According to transition-state theory on rev-vdW-DF2//r2SCAN+rVV10, bis(acetylacetonato)dioxomolybdenum adsorbed on a full inhibitor layer of acetic acid (bound by AcOH + NH2* → C2H3O2* + NH3; 4.3 per nm²), less one molecule per cell, on amorphous Si3N4 with 4.3 NH2 and 4.3 NH per nm² (1.16 nm² cell) (remark: not checked against measurements; crowded by its periodic images; one patch of a glass that a learned potential made; the slab has a lower form; with estimated vibrations) has a kB T² d ln k_des/dT for molecular desorption at 250 °C of 0.78 eV, a decadic logarithm of the molecular desorption rate constant in s⁻¹ at 150 °C of 9.2, a decadic logarithm of the molecular desorption rate constant in s⁻¹ at 250 °C of 11.0 and a decadic logarithm of the molecular desorption rate constant in s⁻¹ at 350 °C of 12.2. At the transition-state theory on rev-vdW-DF2//r2SCAN+rVV10 level, H2O adsorbed on a full inhibitor layer of acetylacetone (enol) (bound by Hacac + OH* → C5H7O2* + H2O; 3.3 per nm²) on amorphous HfO2 with 6.7 OH/nm² (1.19 nm² cell) (remark: r2SCAN+rVV10 missed its lab check on layers' densities and losses; one patch of a glass that a learned potential made) shows a kB T² d ln k_des/dT for molecular desorption at 250 °C of 0.69 eV, a decadic logarithm of the molecular desorption rate constant in s⁻¹ at 150 °C of 7.9, a decadic logarithm of the molecular desorption rate constant in s⁻¹ at 250 °C of 9.5, a decadic logarithm of the molecular desorption rate constant in s⁻¹ at 350 °C of 10.5 and a decadic logarithm of the molecular desorption rate constant in s⁻¹ at 450 °C of 11.3. According to transition-state theory on optB88-vdW//r2SCAN+rVV10, bis(ethylcyclopentadienyl)ruthenium adsorbed on a full inhibitor layer of 1,2,4-triazole (bound by triazole → C2H3N3*; 3.8 per nm²) on pristine Ru(0001) (1.57 nm² cell) (remark: not checked against measurements; with estimated vibrations) has a kB T² d ln k_des/dT for molecular desorption at 250 °C of 0.85 eV, a decadic logarithm of the molecular desorption rate constant in s⁻¹ at 150 °C of 8.1, a decadic logarithm of the molecular desorption rate constant in s⁻¹ at 250 °C of 10.1 and a decadic logarithm of the molecular desorption rate constant in s⁻¹ at 350 °C of 11.4. At the transition-state theory on optB88-vdW//r2SCAN+rVV10 level, MoO2Cl2 adsorbed on a full inhibitor layer of ethanol (bound by EtOH + OH* → C2H5O* + H2O; 5.4 per nm²), less one molecule per cell, on amorphous Al2O3 with 7.2 OH per nm² (1.11 nm² cell) (remark: not checked against measurements; one patch of a glass that a learned potential made; the slab has a lower form; with estimated vibrations) shows a kB T² d ln k_des/dT for molecular desorption at 400 °C of 1.02 eV, a decadic logarithm of the molecular desorption rate constant in s⁻¹ at 250 °C of 8.5, a decadic logarithm of the molecular desorption rate constant in s⁻¹ at 400 °C of 10.7 and a decadic logarithm of the molecular desorption rate constant in s⁻¹ at 550 °C of 12.1. At the transition-state theory on optB88-vdW//r2SCAN+rVV10 level, MoF6 adsorbed on a full inhibitor layer of trimethoxy(propyl)silane (bound by Si(nPr)(OMe)3 + H* → SiC5H13O2* + CH4O; 2.8 per nm²), less one molecule per cell, on amorphous SiO2 with 4.1 OH per nm² (1.45 nm² cell) (remark: not checked against measurements; one patch of a glass that a learned potential made; the slab has a lower form; with estimated vibrations) shows a kB T² d ln k_des/dT for molecular desorption at 400 °C of 0.55 eV, a decadic logarithm of the molecular desorption rate constant in s⁻¹ at 250 °C of 10.0, a decadic logarithm of the molecular desorption rate constant in s⁻¹ at 400 °C of 11.2 and a decadic logarithm of the molecular desorption rate constant in s⁻¹ at 550 °C of 12.0. At the transition-state theory on r2SCAN+rVV10 level, bis(ethylbenzene)molybdenum adsorbed on a full inhibitor layer of ethanol (bound by EtOH → C2H5O* + ½ H2; 6.7 per nm²) on pristine W(110) (1.48 nm² cell) (remark: not checked against measurements; with estimated vibrations) shows a kB T² d ln k_des/dT for molecular desorption at 250 °C of 0.61 eV, a base-10 logarithm of the Arrhenius A factor for non-dissociative desorption in s⁻¹ at 250 °C of 18.4, a decadic logarithm of the molecular desorption rate constant in s⁻¹ at 150 °C of 11.1 and a decadic logarithm of the molecular desorption rate constant in s⁻¹ at 250 °C of 12.5. According to transition-state theory on r2SCAN+rVV10, Mo(CO)6 adsorbed on a full inhibitor layer of pyrrole (bound by pyrrole → C4H4N* + ½ H2; 4.6 per nm²) on pristine Mo(110) (1.54 nm² cell) (remark: not checked against measurements; with estimated vibrations) has a kB T² d ln k_des/dT for molecular desorption at 250 °C of 0.48 eV, a base-10 logarithm of the Arrhenius A factor for non-dissociative desorption in s⁻¹ at 250 °C of 16.4, a decadic logarithm of the molecular desorption rate constant in s⁻¹ at 150 °C of 10.7, a decadic logarithm of the molecular desorption rate constant in s⁻¹ at 250 °C of 11.8 and a decadic logarithm of the molecular desorption rate constant in s⁻¹ at 350 °C of 12.5. At the transition-state theory on rev-vdW-DF2//r2SCAN+rVV10 level, MoOF4 adsorbed on a full inhibitor layer of butanethiol (bound by BuSH → C4H9S* + ½ H2; 5.6 per nm²) on clean TiN(100) (1.78 nm² cell) (remark: not checked against measurements; its electronic state is in doubt; the adsorbed precursor is ionized, so this holds only at about one per cell; the reference layer relaxed to a lower form; with estimated vibrations) shows a kB T² d ln k_des/dT for molecular desorption at 400 °C of 0.43 eV, a decadic logarithm of the molecular desorption rate constant in s⁻¹ at 250 °C of 11.7 and a decadic logarithm of the molecular desorption rate constant in s⁻¹ at 400 °C of 12.7.